Simulation summary

SrCuMnSe3 (strontium copper manganese selenide) [P21/m], (010) surface, 3.9 Å thick layer by GGA-PBEsol -> work function 4.69 eV
Au-Ag-In compound Au3Ag2In [P2/m] by HSE06 hybrid DFT -> calculated band gap 0.00 eV
IrSb2 (iridium antimonide) [P21/c], (001) surface, 9.1 Å thick layer by GGA-PBEsol -> surface energy 1.15 J/m²
Ba-Ag compound Ba5Ag [P4/mmm], Pt_Ag, 1 of 4 replaced by r2SCAN+SOC (remark: doubtful: it includes the strain energy of another functional's geometry) -> substitution energy -1.02 eV
Sc-Ir-Ga compound Sc2Ir3Ga [P-3m1] by GGA-PBEsol -> density of states within about 0.4 eV of the Fermi level 0.172 states/eV per atom, shear modulus (Hill average) 95.56 GPa, Young's modulus (Hill average) 247.7 GPa, elastic constant C11 335.2 GPa, elastic constant C12 139.6 GPa, elastic constant C13 132.2 GPa
ZnTe (zinc telluride) [Pmmn], (100) surface, 8.6 Å thick layer by GGA-PBEsol -> calculated band gap 1.81 eV [measured: bulk ZnTe (sphalerite, F-43m): band gap = 2.2 eV]
La3P2S4Y3 [Cm] by GGA-PBEsol -> volume 23.0 Å³ per atom
AgCd2InS4 (silver cadmium indium sulfide) [I-42m] by r2SCAN meta-GGA -> calculated widest gap near the Fermi level 1.113 eV, calculated gap between filled and empty levels 1.113 eV
Ba5Bi2O2 (barium bismuth oxide) [C2/m], (001) surface, 15.5 Å thick layer by r2SCAN+D3(BJ)-ATM -> surface energy 0.54 J/m²
BaMnO8S2 [R-3], neutral Cu_i, supercell of 36 atoms by HSEsol -> calculated widest gap near the Fermi level 2.927 eV, calculated gap between filled and empty levels 1.525 eV, net spin moment of the cell 14 μB, largest spin moment on one atom 4.451 μB
Sc-Mo-Al compound ScMo2Al4 [I4/mmm], (101) surface, 4.1 Å thick layer by HSE06 hybrid DFT -> work function 4.50 eV
Ca2Pt4GaSi3 (calcium platinum gallium silicide) [C222], Al_Si (5-fold site), 1 of 9 replaced by GGA-PBEsol -> lattice constant a 5.773 Å, lattice constant b 5.958 Å, lattice constant c 10.16 Å, mean distance from the doped site to its 5 nearest neighbours 2.509 Å, change in volume per atom 0.313 %